Task: estimate the PBEsol result for orthorhombic ordered Ta0.5Nb0.5P (Pmma, no. 51).
Answer: theoretical density 8.868 g/cc, mean nearest-neighbour distance 2.515 Å, unit-cell edge length a 6.430 Å, unit-cell parameter b 3.359 Å, length of lattice vector c 5.822 Å and average nearest-neighbor distance at the 6-coordinate P site 2.520 Å

Q: What does rev-vdW-DF2 give for trigonal Sn2Sb2O5 (P-3m1, no. 164)?
A: The theoretical density is 6.445 g/cc, the mean nearest-neighbour distance is 2.373 Å, the unit-cell edge length a is 3.555 Å, the length of lattice vector c is 13.21 Å and the average nearest-neighbor distance at the 6-coordinate Sn site is 2.514 Å.